DFT results

Calculations on V₂Fe₃Al in P4/mmm with MGGAC yield a total magnetic moment per atom of 0.16 Bohr magnetons per atom.

Calculations on SnPtO₄ in Cmmm (-1.5% biaxial strain in the (100) plane) with PBEsol yield a V/N of 11.2 A^3/atom.

Calculations on Ta2O5 in Pbam with PBEsol yield a hole eff. mass (directional harmonic avg.) of 4.904 m0.

Calculations on Fe₃Co₃Pt₂ in Fmmm with PBEsol yield a lowest zone-centre optic mode frequency (negative when imaginary) of 76.02 cm^-1.

With r2SCAN+rVV10, we obtain for PbSnSe₂ in Amm2 a longest Pb–X distance (X = first-shell neighbor) of 3.054 Å.

Calculations on AgSn₂Sb in Imma with r2SCAN (remark: doubtful) yield an electronic density of states near the Fermi level (within about 0.4 eV) of 0.464 states/eV per atom and a total-energy difference E − E(ordered R3̄m) of 33.64 meV/atom.

With TPSS, we obtain for La₂SnBr₂ in R3̄m (remark: doubtful: the gap is so narrow that the bands may be inverted) an effective mass of electrons of 0.30 m0.

Calculations on Co₂WSi₃ in P4̄m2 with MACE-MPA-0 (machine-learned potential) yield a V/N of 13.8 A^3/atom.

Calculations on AlB4N5 in I-4m2 (-1% biaxial strain in the (100) plane) with LDA yield an effective mass of electrons of 0.50 m0.

With PBEsol, we obtain for Sc₅InN₆ in P2/m a V/N of 11.4 A^3/atom.

Calculations on AuSnBi in I4mm with LDA yield a theoretical bandgap energy of 0.00 eV.

Calculations on Cd3Hg2S3Te2 in I-4m2 (+2.4% uniaxial strain along [001]) with SOGGA11 yield a theoretical bandgap energy of 0.74 eV.

With rev-vdW-DF2, we obtain for MgSnSi₂O₆ in R3̄ a V/N of 12.6 A^3/atom.

Calculations on SnPt₂S₄Se₂ in P3m1 with PBEsol0 yield a theoretical minimum direct energy gap of 2.138 eV and a median optical transition energy of 4.338 eV.

Calculations on ordered Cd₀.₈Zn₀.₂S in I4̄m2 with LDA yield a theoretical bandgap energy of 1.03 eV.

Calculations on HfAl₂F₈ in C2/m (-1% biaxial strain in the (010) plane) with HSE06 yield a cell parameter a of 8.331 Å, a unit cell dimension b of 6.860 Å, a c of 5.124 Å, a mass per unit volume of 4.360 g/cm³, an average nearest-neighbor distance of 1.915 Å and a shortest Hf nearest-neighbour distance of 1.986 Å.